First-principles data

Compound, Theory, d_min(adatom–Ag) at the saddle point of the lowest-energy hopping path [Å], Height above the topmost atom of the clean surface at the saddle point of the lowest-barrier hop [Å], net Bader charge at the saddle point of the lowest-energy hopping path [e], "Adatom local spin magnetic moment, magnitude, by Hirshfeld analysis at the saddle of the minimum-barrier hop [μ_B]"
Sn adatom on Ag(100), r2SCAN+rVV10, 2.63, 2.02, 0.31, 0.00